First-principles data

According to LAK on r2SCAN geometries, an H atom (neighbours Ga at 1.57 Å (which has 3 O); nearest O at 2.75 and 2.95 Å) at an O vacancy holding two H (charge +2; as one H on metal and a hydroxyl; the missing O was bonded to 1 Ga and 2 Zn; nearest metals Ga at 1.8 Å, Zn at 2.5 Å, Zn at 2.8 Å, In at 3.1 Å and Ga at 3.7 Å) in amorphous InGaZnO4 with a low mass density of 4.75 g cm⁻³ (remark: such values missed their lab check, which had only other elements; a learned potential made the glass) has a quadrupole coupling C_Q of ²H of 0.075 MHz and a field-gradient asymmetry η of 0.02.

At the r2SCAN ΔSCF on r2SCAN+rVV10 geometries level, a C atom (in CHO2; bonded to H and 2 O) of reacted HCOOH (split into CHO2 (on Hf) and H (on O)) on clean m-HfO2(-111) (coverage 0.76 per nm²) (remark: not checked against measurements; other products may be lower; less sure, as electrons probably drifted into a level that the hole pulls down) shows a core-level C 1s binding-energy shift (relative to C bonded to H and 2 O in gaseous HCOOH) of -1.58 eV and a final-state (screening) part of the C 1s shift (relative to C bonded to H and 2 O in gaseous HCOOH) of -2.20 eV.

According to ωB97X-D3(BJ), gaseous Ga(C5Me5)Me (name: methyl(pentamethylcyclopentadienyl)gallium) has a Hirshfeld charge on the Ga atom of 0.25 e, a Hirshfeld charge on the pentamethylcyclopentadienyl ligand of -0.10 e, a Hirshfeld charge on the methyl ligand of -0.15 e, a Hirshfeld spin population on the Ga atom of 0.55, a Hirshfeld spin population on the pentamethylcyclopentadienyl ligand of 0.20 and a Hirshfeld spin population on the methyl ligand of 0.26.

According to r2SCAN+rVV10, the reaction Co(CO)3(NO) → O* + C3CoNO3* on clean Cu(111) surface (0.88 nm² cell) (remark: not checked against measurements) has a reaction energy (from the separated reactants to the adsorbed products, with the surface annealed) of -2.06 eV.